Calculated properties

O diffusion along the coincidence interface of Ir(111) with bcc Ta(110), matched at 6:5 surface cells, rotated by 19.5°, Ta strained by 0.8% and -1.3%; r2SCAN (remark: this method missed its lab check; an idealized interface; the defect probably lies lower away from the interface); interstitial O energy relative to the most stable O site there 0.00 eV
Ruddlesden-Popper phase Sr5Ti4O13 with 2 Zr substituted for Ti in a cell of 2 formula units, lowest arrangement found, stress-free, space group Cc, the ideal Ruddlesden-Popper cell's axes a ≤ b, single domain at 0 K and fixed strain; r2SCAN+rVV10 with PBEsol's Born charges and ε∞ (remark: this method missed its lab check; seems to include a switch that may be irreversible; the cell is polar, so this may be a frozen ferroelectric's response); dielectric constant along b between fields of ±1 MV/cm 169; induced polarization ΔPb at 1 MV/cm (E ∥ b, polarity with the weaker response) 10.86 μC/cm²; energy storage density at 1 MV/cm along b, in the stiffer direction 3.96 J/cm³; induced polarization ΔP at E = 1 MV/cm in the more polarizable sense of b 18.91 μC/cm²; stored energy density at 1 MV/cm along the b axis for the softer field polarity 3.99 J/cm³